compound  space group  case  functional  remark  work function [eV]
HfTiGe<sub>2</sub>  Amm2  (010) surface, 3.8 Å thin film  GGA-PBEsol  -  4.13
ScSb3Se2Te4  -  Ti substituting for Sb (site 2 of 3) in a sheet, 1 in 6  WC  doubtful  4.24